According to DFT (LDA), MgCaCs2F6 (Fm-3m, #225) has a mean electron mass of 0.42 m_e. According to DFT (LDA), Al5GaN5Sb (R3, #146) has a hole mass (harmonic mean over directions) of 0.883 m_e. According to DFT-r2SCAN, AlGa2BSb4 (P-42m, #111) has a lowest optical phonon at the zone centre (negative if imaginary) of 62.27 cm⁻¹. Experimentally, unstrained ZnS (sphalerite, F-43m) has a density of 4 g/cm³ (natural, 1.18 wt% Fe). At the DFT-r2SCAN level, sphalerite (ZnS) (-1% uniaxial strain along [001]) shows a density of 4.146 g/cm³, a mean distance to the nearest neighbour of 2.332 Å, a shortest distance from S to its first shell of neighbours of 2.332 Å, a longest distance from S to its first shell of neighbours of 2.332 Å and a mean transverse strain of 0.377 %. At the DFT-PBEsol level, GaAl2As3 (I-4m2) (+2% uniaxial strain along [001], other dimensions held) shows an energy relative to the unstrained cell of 2.984 meV/atom and a uniaxial stress, positive in tension of 2.122 GPa. According to DFT-PBEsol, SnPbNa2Cl6 (R3, #146) (-2% uniaxial strain along [0001]) has an energy relative to the unstrained cell of 0.448 meV/atom and a uniaxial stress, positive in tension of -0.254 GPa. According to DFT-PBEsol, BSbO4 (F-43m) (remark: without LO-TO splitting) has a top optical phonon of 1119 cm-1. According to PET-OMat-S+D3(BJ) (machine-learned potential), In2Te5(I) has a lowest optical phonon at the zone centre (negative if imaginary) of 18.57 cm⁻¹.